DFT results

Ge substituting for Si close to the interface of SiO$_2$ with the polar 4H-SiC surfaces (1.1 Å into the amorphous SiO2 from interface 2, the C face, (000-1), of 4H-SiC against SiO2, at a site bonded to 1 C + 3 O) was studied in HSE06 (remark: one site in one model; shallow levels aren't counted), where its stable charge across the gap of 4H-SiC equals 0.00 e.